CuCaP in F-43m, cubic by DFT-HSE06 => computed least direct gap 1.85 eV
PdLiF3 in R3c, rhombohedral, transition: Néel by r²SCAN fit to orders => Curie-Weiss temperature by the fit to orders -320 K, magnon bandwidth by the fit to orders 80 meV, magnon speed by the fit to orders 28.9 km/s
BiCaI3 in C2/m, monoclinic by r²SCAN+rVV10 => density 5.05 g/cm³, cohesive energy 3.04 eV/atom
VAgTl2S4 in C2/c, monoclinic by r²SCAN+rVV10 => volume 25 Å³/atom
Al6Fe6Ti in P6/mmm, hexagonal by DFT-r2SCAN => density 5.16 g/cm³, energy above competing phases 16 meV/atom, cohesive energy 4.45 eV/atom, states at Fermi level 0.43 per eV per atom
EuGa2 in I41/amd by DFT-PBE => largest atomic moment 6.78 μB, magnetisation 1.17 T, size of the spin polarisation at Fermi level 30 %, lead of parallel spins over the best other order 1 meV per magnetic atom
AlLiO2 in P3_121, trigonal by DFT-r2SCAN => net moment 0.0 μB/atom
MgSrSi in Pnma, orthorhombic by a fit to the RPA's screening (on r²SCAN's bands) => inverse range of the screening 1.15 Å⁻¹